Simulation summary

[r2SCAN] Cu(HSeO3)2 (P21/c): stiffness coefficient c46 = 10.1 GPa